Calculated properties

Task: estimate the GGA-PBEsol result for TaAg5Pt3 intermetallic (#44) (remark: doubtful: the cell and its end members may not have kept one structure).
Answer: energy of mixing from TaPt8 and TaAg8 in the I4/mmm structure -74.45 meV/atom